compound & symmetry & case & method & remark & result \\
\hline
H-terminated Si(100)-(2×1) (one H per dimer atom) & - & etch step (*Si)2(*SiH)CF + HF(g) → (*Si)2CHF + *SiHF (HF breaking the C-Si dimer bond; C in place of the reacting Si atom), 1.18 nm² surface cell & HSE06-D3(BJ)//r²SCAN+rVV10 & r2SCAN+rVV10 missed its lab check on barriers & activation energy from the adsorbed state 1.82 eV \\
H$_2$O* → OH* + H* on acac-precovered Rh(211) (1.7 acac/nm²) & - & 1.78 nm² cell, acac: acetylacetonate & optB88-vdW//rev-vdW-DF2 & the same calculation in rev-vdW-DF2 missed its lab check on clean surfaces' barriers & E$_a$ from the adsorbed reactant 0.89 eV; reverse reaction barrier with respect to separately adsorbed products 1.14 eV \\
sphalerite-structure AlN:(Mg,Ge) with 25 at.% Mg and 25 at.% Ge relative to all cations & - & zero stress, one Al$_{24}$Mg$_{12}$Ge$_{12}$N$_{48}$ special quasirandom structure (SQS) & r2SCAN & not checked against measurements & lattice parameter a 4.463 Å \\
ordered inverse spinel Zn$_2$SnO$_4$ & P4$_1$22 & substitutional Ir impurity at the Zn site (Ir$_{\mathrm{Zn}}$), at the 4a Wyckoff position with 6 O nearest neighbours, average distance 2.13 Å & DD-RSH-CAM & - & emission linewidth at room temperature for electron capture by the +2 charge state 0.62 eV \\
grain boundary diffusion of Ru along the Σ5 (210)[001] symmetric tilt grain boundary in fcc Ir & - & - & r2SCAN & this method missed its lab check; not relaxed in its magnetic state & activation energy difference relative to bulk diffusion, along the easiest direction -1.61 eV; E$_a$,gb(min) − E$_a$,bulk + ΔE$_{seg}$ -1.63 eV \\
amorphous indium zinc oxide with an atomic In:Zn ratio of 5:1 & - & O atom (bonded to 4 In; 2.85 Å from the defect) at an O vacancy holding one H (charge +1; as H on metal; the missing O was bonded to 2 In and 1 Zn; nearest metals Zn at 1.9 Å, In at 2.2 Å, In at 2.6 Å, Zn at 2.7 Å and In at 3.3 Å) & HSE06 on r²SCAN geometries & such values missed their lab check; a learned potential made the glass; includes a lasting rearrangement of the glass & oxygen-17 quadrupolar coupling C_Q 4.28 MHz \\
amorphous phase of In-Ga-Zn-O with 1:1:4 cation stoichiometry & - & Zn atom (bonded to 4 O; 3.60 Å from the defect) at an O vacancy with one H 2.9 Å away (charge -1; as H on metal; the missing O was bonded to 4 Zn; the metals nearest to the vacant site are Zn at 1.1 Å, Zn at 1.6 Å, Zn at 2.2 Å, Zn at 3.2 Å and Zn at 3.3 Å) & r2SCAN & not checked against measurements; a learned potential made the glass; metals trap two of the electrons, and in HSE06 such forms are almost never as stable as charge +1; includes a lasting rearrangement of the glass; without the cell's charged background, about 0.2 eV higher per unit of positive charge; with the core hole its sign may differ & initial-state chemical shift of the Zn 1s binding energy from its mean in the defect-free film 0.59 eV; initial-state contribution to the Zn 1s binding energy shift, referenced to the same atom with no defect present 0.48 eV \\
α-AlF3(01-12) with one added AlF3 unit & - & ligand transfer F* + Al(NMe2)3 → NMe2* + AlF(NMe2)2, which hands NMe2 to the added Al atom (originally bonded to 5 F), 1.92 nm² cell & RPBE//r²SCAN+rVV10 & r2SCAN+rVV10 missed its lab check on barriers; a lower path may exist; no saddle was found; the barrier may be largely the molecule's release from another site; the product has a lower form & activation energy from the adsorbed state 0.35 eV \\
bare (10$\bar{1}$0) surface of GaN & - & ordered monolayer of the phosphonic acid C10H6F17O3P (R-PO(OH)2 → RPO3H* + H*, R = 1H,1H,2H,2H-perfluorodecyl, H* on a surface anion), 1-molecule cell, 3.04 molecules/nm² & optB88-vdW on rev-vdW-DF2 geometries & this kind of calculation missed its lab check; such changes were mostly too negative; protons moved, so the layer isn't quite the equation's product & work function shift relative to the uncoated surface, from the vacuum potential step in the absence of band bending 2.34 eV \\
Ru(Me-amd)2(CO)2 adsorbed on Ru(10-15) precovered with 5.9 Si per nm² & - & 1.69 nm² cell, Me-amd: N,N'-dimethylacetamidinate & optB88-vdW//rev-vdW-DF2 & the same calculation in rev-vdW-DF2 missed its lab check on clean surfaces; an adsorbed state may be short-lived & chemisorption or physisorption energy (negative if bound) -2.69 eV \\
bare 4H-SiC(11$\bar{2}$0) & - & O atom (in C2H3O2; bonded to C, and to Si of the surface; one of 2 alike) of reacted acetic acid (split into C2H3O2 (on C and Si) and H (on C)), adsorption density 0.93 nm⁻² & r²SCAN ΔSCF on r²SCAN+rVV10 geometries & not checked against measurements; other products may be lower & O 1s core-level shift (CLS) from the line of O bound to C in gas-phase AcOH -1.59 eV; O 1s binding-energy shift excluding final-state relaxation, relative to O bound to C in gaseous AcOH 0.77 eV; O 1s BE shift due to final-state effects, referenced to O bound to C in AcOH vapor -2.36 eV \\
clean (0001) surface of β-Si$_3$N$_4$ & - & surface Si atom (bonded to 3 N, and to Co of the adsorbate; 0.2 Å below the adsorbate-free surface's top heavy atom) beside intact adsorbed dicobalt hexacarbonyl tert-butylacetylene, adsorption density 0.67 nm⁻² & r²SCAN ΔSCF on r²SCAN+rVV10 geometries & its lab check passed, but had no case like this; the surface is metastable, as it has a lower form; partly dissociated, with a bond stretched by over 18%; at best metastable, as a reacted form is lower; a bond of the surface opens & binding energy E$_b$ of the silicon 2p3/2 level with respect to the vacuum level of the surface without adsorbates (calibrated to one measured line) 106.39 eV; Si 2p3/2 binding energy shift relative to the substrate peak -0.42 eV; initial-state part of BE(Si 2p3/2) − BE(substrate Si 2p3/2) 0.19 eV; core-hole screening contribution to the Si 2p3/2 BE shift relative to the substrate signal -0.61 eV \\
the reaction AlCpI2* → AlI2* + (Cp)* on Al-terminated Ni2Al3(10-11) & - & - & RPBE//rev-vdW-DF2 & this method puts whole depositions too far uphill; an adsorbate's ring lies on the surface, and has nearly left its metal & reaction energy at infinite separation of the adsorbed species -0.53 eV \\
amorphous phase of In-Ga-Zn-O with 10:1:1 cation stoichiometry & - & In atom (with a share of the trapped electrons; neighbours O at 2.25, 2.26, 2.26 and 2.36 Å; nearest metal Zn at 3.04 Å; 1.9 Å from the defect) at an O vacancy with one H 2.6 Å away (charge -1; as H on metal; the missing O was bonded to 3 In; the metals nearest to the vacant site are In at 1.9 Å, In at 2.2 Å, In at 2.3 Å, In at 2.9 Å and Zn at 3.2 Å) & HSE06 on r²SCAN geometries & such values missed their lab check, which had only other elements; a learned potential made the glass; it may ionize in a larger cell; metals trap two of the electrons, and in HSE06 such forms are almost never as stable as charge +1 & ¹¹⁵In nuclear quadrupole coupling constant (C_Q) -212 MHz; electric-field-gradient (EFG) asymmetry η 0.80 \\
zinc blende InP & F$\bar{4}$3m & substitutional Mg impurity at the In site complexed with P on the In site (Mg$_{\mathrm{In}}$–P$_{\mathrm{In}}$), charge +1, Cs symmetry, local vibrational mode: the 3rd highest of 12 found about its light atoms & r2SCAN & further local modes may be missing & fractional contribution of the defect's magnesium atom to the kinetic energy of the mode 0.36; fraction of the mode's kinetic energy on a P atom 2.50 Å from the defect's Mg atom (larger fraction of 2 such atoms) 0.19; lesser of the fractional contributions to the mode kinetic energy from the 2 P neighbours 2.50 Å away from the Mg of the defect 0.19; fractional contribution of the defect's phosphorus atom to the kinetic energy of the mode 0.11; fraction of the mode's kinetic energy on one P atom 2.27 Å from the defect P (larger fraction of 2 such atoms) 0.02; mode localisation by kinetic energy fraction on the more weakly participating of 2 P neighbours 2.27 Å from the defect's P 0.02 \\
zinc blende GaAs & - & substitutional C impurity at the As site complexed with a substitutional Sn impurity at the Ga site (C$_{\mathrm{As}}$–Sn$_{\mathrm{Ga}}$), charge 0, C3v symmetry, local vibrational mode: the 2nd highest of 2, mainly a stretch of Sn-C & r2SCAN & - & ω$_{harm}$ 542 cm^-1; harmonic wavenumber for a supercell of 64 lattice sites with single-k-point sampling 523 cm^-1; harmonic frequency with ¹³C substituted for ¹²C at the defect C atom 522 cm^-1 \\
amorphous SiO$_2$ with a surface OH density of 4.1 nm⁻² & - & band of the scissor of CH2 bonded to C and Si (one mode per cell) at the reacting site after the step O-H* + O-Si(nPr)Cl2* → (O)2Si(nPr)Cl* + HCl (earlier: Si(nPr)Cl3 binds at O-H and loses Cl as HCl), cell area 1.5 nm² & PBEsol & not checked against measurements; one small patch, and a learned potential made the glass; the product may have lower forms & IR intensity per cell with the field normal to the surface 4.1 km/mol \\
H abstraction from adsorbed Mo((CH$_3$)$_3$CN)2(N(CH$_3$)$_2$)2, giving Mo(CH$_3$C(CH$_2$)(CH$_3$)N)((CH$_3$)$_3$CN)(N(CH$_3$)$_2$)2* and H*, on Mo(110) at a CH$_3$ precoverage of 5.7 nm⁻² & - & surface cell area 1.75 nm² & optB88-vdW//rev-vdW-DF2 & the same calculation in rev-vdW-DF2 missed its lab check on clean surfaces' barriers; getting through the layer probably has a higher barrier & E$_a$ from the adsorbed reactant 1.03 eV; transition-state energy referenced to the vapor-phase reactant -0.10 eV \\
bare (001) surface of monoclinic HfO$_2$ & - & Si atom (bonded to 4 Cl, and to 2 O of the surface) of intact adsorbed SiCl4, adsorption density 0.95 nm⁻² & HSE06 ΔSCF on r²SCAN+rVV10 geometries & not checked against measurements; the surface is metastable, as it has a lower form; at best metastable, as a reacted form is lower & XPS chemical shift of Si 2p3/2 vs. Si bonded to 4 Cl in SiCl$_4$(g) -2.16 eV \\
the reaction CH3CH2CH2CH3* → CH3CH2CH2CH2* + H* on Al/Cu-terminated θ-CuAl2(101) & - & - & RPBE//rev-vdW-DF2 & not checked against measurements & reaction energy at infinite separation of the adsorbed species 0.43 eV \\
Hf$_{0.5}$Zr$_{0.5}$O$_2$-on-SiO$_2$ dielectric stack on the (001) surface of silicon & - & O atom (bonded to 2 Si at 1.67 Å with an angle of 164°; 2.7 Å from the defect's centre; 2.8 Å into the amorphous SiO2 from the Si/SiO2 interface at the channel's lower face) at interstitial H (charge +1; 2.8 Å into the amorphous SiO2 from the SiO2/Hf0.5Zr0.5O2 interface nearest the channel's lower face) in a stack & r²SCAN ΔSCF on HSE06 geometries & atoms' shifts narrowly missed their lab check; one small model of the interface & ΔE$_B$(O 1s) relative to the same atom in the defect-free system 0.39 eV \\
clean Ta(110) & - & C atom (in C8H10O2Ru; bonded to 2 H, C and Ru; one of 2 alike) of the adsorbed product of the step Ru(dmbd)(CO)3 → Ru(dmbd)(CO)2* + CO* (dmbd = 2,3-dimethylbutadiene), adsorption density 0.81 nm⁻² & r²SCAN on r²SCAN+rVV10 geometries & the product may have lower forms & ground-state QTAIM charge of C -0.17 e; initial-state ΔBE(C 1s) range across like atoms (max − min) 0.14 eV \\
reactant adduct in the vapor-phase protolysis step ReF$_6$ + N$_2$H$_4$ → Re(NH$_2$NH)F$_5$ + HF & - & spin doublet & ωB97X-D3(BJ) & spin-contaminated & Re–F distance (bond broken in the reaction) 1.88 Å; MBO(Re–F) for the bond broken during the reaction 0.95; H–N distance (bond broken in the reaction) 1.02 Å; MBO(H–N) for the bond broken during the reaction 0.94; rhenium–nitrogen distance for the bond that the reaction forms 2.24 Å; Mayer bond index of the Re-N bond that the reaction creates 0.68 \\
Si at a Mo site of the coincidence interface joining the (110) face of tetragonal MoSi$_2$ to the (110) face of bcc Ta & - & one antisite atom per 1.06 nm², matched at 3:7 surface cells, rotated by 24.7°, Ta strained by 1.4% and -3.1% & RPBE & not checked against measurements; an idealized interface, with no sites tried inside the Ta & energy change on moving the solute from a substitutional site in bulk MoSi$_2$ to the most stable segregation site -2.75 eV \\